formula, space group, case, theory, result
Li2IrBr6, P-31m, -, SCAN+rVV10, E_form -1.10 eV atom⁻¹
tetragonal Ga4Mn2Y (1 0 1) surface, I4/mmm, 4.0 Å film, DFT-PBEsol, specific surface energy 1.46 J/m²
Hf2AlC MAX phase, P63/mmc, "(10-10) surface, 11.2 Å film", HSEsol, work function φ 3.83 eV
orthorhombic Si4C, Imm2, "V_{Si}^0 (site 3 of 5), 30-atom cell", DFT-HSE06, density of electronic states g(E) within roughly 0.4 eV on either side of the Fermi level 0.043 states/eV per atom
ordered MoTe0.25Se0.5S1.25, -, 2D sheet, DFT-HSE06, computed band gap Eg 2.06 eV
monoclinic Ti5O2 (0 0 1) surface, C2/c, 5.4 Å film, DFT-HSE06, work function φ 3.06 eV
orthorhombic Ba2HgAsBi, Cmc2_1, -, HISS, computed Eg^dir 0.282 eV
TiZrCN, P4mm, "H substituting for C (next to 5 Ti and 1 Zr), 1 in 8", WC, density of electronic states g(E) within roughly 0.4 eV on either side of the Fermi level 0.334 states/eV per atom